Computed values

| compound | space group | theory | result |
|---|---|---|---|
| Mg$_2$Ag$_7$ | Cmcm, No. 63 | r²SCAN | unscreened plasma energy of free electrons 7.56 eV; least unscreened plasma energy over polarisations 7.31 eV; lowest plasmon 7.20 eV; plasmonic quality −ε1/ε2 at 633 nm 4.4; sunlight absorbed by an opaque piece 12 %; daylight through a 10 nm film 46 % |
| Zr2TaFe | P4mm | r²SCAN | bulk modulus 115 GPa |